Calculated properties

clean α-Al2O3(0001), surface O atom (bonded to 3 Al, and to Zr of the adsorbate; level with the adsorbate-free surface's top heavy atom) beside intact adsorbed ZrCp(NMe2)3, coverage 0.73 × 10¹⁴ cm⁻² | HSE06 ΔSCF on r2SCAN+rVV10 geometries (remark: its lab check passed, but had no case like this; partly dissociated, with a bond stretched by over 18%; at best metastable, as a reacted form is lower) | binding energy E_b of the oxygen 1s level with respect to the vacuum level of the surface without adsorbates (calibrated to one measured line): 536.01 eV | O 1s relative binding energy (substrate line set to zero): 0.78 eV
amorphous SiO2 with 4.1 F atoms/nm², O atom (in C2H4O; bonded to C, and to Si of the surface) of reacted MeCHO (inserted into a surface Si-O bond), coverage 0.69 × 10¹⁴ cm⁻² | r2SCAN ΔSCF on r2SCAN+rVV10 geometries (remark: its lab check passed, but had no case like this; one small patch, and a learned potential made the glass; the surface is metastable, as it has a lower form; other products may be lower) | binding energy E_b of the oxygen 1s level with respect to the vacuum level of the surface without adsorbates (calibrated to one measured line): 538.46 eV | O 1s relative binding energy (substrate line set to zero): -0.34 eV | O 1s CLS in the initial-state approximation, relative to the substrate peak: -0.18 eV | final-state term of ΔE_B(O 1s) relative to the substrate peak: -0.16 eV
amorphous InGaZnO4 with 6.9 OH groups/nm², surface O atom (bonded to Ga and In; accepting an H bond from N; 1.2 Å below the adsorbate-free surface's top heavy atom) beside reacted Sn(NMe2)4 (turned into C8H25N4Sn (with H from the slab, on Ga and O)), coverage 0.86 × 10¹⁴ cm⁻² | HSE06 ΔSCF on r2SCAN+rVV10 geometries (remark: its lab check passed, but had no case like this; one small patch, and a learned potential made the glass; the surface is metastable, as it has a lower form; other products may be lower) | binding energy E_b of the oxygen 1s level with respect to the vacuum level of the surface without adsorbates (calibrated to one measured line): 534.62 eV | O 1s relative binding energy (substrate line set to zero): 0.08 eV
bare (0001)-oriented ruthenium surface, O atom (in C3NiO3; bonded to C; O-C 1.14 Å) of the adsorbed product of the step Ni(CO)4 → Ni(CO)3* + CO*, coverage 0.99 × 10¹⁴ cm⁻² | r2SCAN ΔSCF on r2SCAN+rVV10 geometries (remark: its lab check passed, but had no case like this; the product may have lower forms) | O 1s XPS peak position on a Fermi-referenced binding-energy scale calibrated with one measured line: 532.34 eV
OH-terminated m-HfO2(-111) (terminal OH: 2.3 nm⁻², bridging OH: 2.3 nm⁻²), surface O atom (bonded to 2 Hf, and to Hf of the adsorbate; 0.6 Å below the adsorbate-free surface's top heavy atom) beside intact adsorbed HfI4, coverage 0.76 × 10¹⁴ cm⁻² | r2SCAN ΔSCF on r2SCAN+rVV10 geometries (remark: its lab check passed, but had no case like this; at best metastable, as a reacted form is lower; a bond of the surface opens) | binding energy E_b of the oxygen 1s level with respect to the vacuum level of the surface without adsorbates (calibrated to one measured line): 535.85 eV | O 1s relative binding energy (substrate line set to zero): 0.65 eV | O 1s CLS in the initial-state approximation, relative to the substrate peak: 0.73 eV | final-state term of ΔE_B(O 1s) relative to the substrate peak: -0.08 eV
hydroxylated monoclinic ZrO2(001), with 7.5 bridging OH per nm², surface O atom (bonded to H and 2 Zr; level with the surface's top heavy atom; one of 4 alike) | r2SCAN ΔSCF on r2SCAN+rVV10 geometries (remark: its lab check passed, but had no case like this) | O 1s XPS binding energy on the vacuum scale with single-line experimental calibration: 536.23 eV | O 1s relative binding energy (substrate line set to zero): 1.21 eV | O 1s CLS in the initial-state approximation, relative to the substrate peak: 0.00 eV | final-state term of ΔE_B(O 1s) relative to the substrate peak: 1.21 eV
(001)-oriented anatase TiO2 after surface hydroxylation (4.7 × 10¹⁴ terminal OH groups/cm²), surface O atom (bonded to 2 Ti, and to Ti of the adsorbate; 0.9 Å below the adsorbate-free surface's top heavy atom) beside the adsorbed product of the step O-H* + TiCl4 → O-TiCl3* + HCl, coverage 0.78 × 10¹⁴ cm⁻² | PBEsol ΔSCF on r2SCAN+rVV10 geometries (remark: its lab check passed, but had no case like this; the real surface's full reconstruction is left out; the product may have lower forms) | binding energy E_b of the oxygen 1s level with respect to the vacuum level of the surface without adsorbates (calibrated to one measured line): 535.73 eV | O 1s relative binding energy (substrate line set to zero): 0.05 eV
Si(100)-(2×1), with one OH and one H on each dimer, and every OH on the same side of the row, surface O atom (bonded to H and Si, and to Ga of the adsorbate; donating an H bond to O; level with the adsorbate-free surface's top heavy atom) beside intact adsorbed GaMe3, coverage 0.85 per nm² | HSE06 ΔSCF on r2SCAN+rVV10 geometries (remark: its lab check passed, but had no case like this) | binding energy E_b of the oxygen 1s level with respect to the vacuum level of the surface without adsorbates (calibrated to one measured line): 536.91 eV
NH2/NH-terminated a-Si3N4 (4.3 NH2 nm⁻², 4.3 NH nm⁻²), O atom (in O2; bonded to O, and to Si of the surface) of reacted O2 (split into O (on N) and O (on Si)), coverage 0.86 × 10¹⁴ cm⁻² | HSE06 ΔSCF on r2SCAN+rVV10 geometries (remark: its lab check passed, but had no case like this; one small patch, and a learned potential made the glass; the surface is metastable, as it has a lower form; other products may be lower; less sure, as electrons probably drifted into a level that the hole pulls down) | binding energy E_b of the oxygen 1s level with respect to the vacuum level of the surface without adsorbates (calibrated to one measured line): 534.55 eV
gaseous methanol (MeOH), O atom (bonded to H and C), in the isolated-molecule limit | HSE06 ΔSCF on r2SCAN+rVV10 geometries | O 1s XPS binding energy on the vacuum scale with single-line experimental calibration: 539.10 eV | ΔBE(O 1s) vs. gas-phase H2O (reference O bonded to 2 H): -0.80 eV
Mo(110)-(2×1) with 0.5 ML of O in threefold hollow sites, surface O atom (bonded to H and 3 Mo; donating an H bond to O; 0.2 Å above the adsorbate-free surface's top heavy atom) beside reacted MeSO3H (split into CH3O3S (on Mo) and H (on O)), coverage 0.89 × 10¹⁴ cm⁻² | PBEsol ΔSCF on r2SCAN+rVV10 geometries (remark: its lab check passed, but had no case like this; other products may be lower) | O 1s XPS peak position on a Fermi-referenced binding-energy scale calibrated with one measured line: 532.30 eV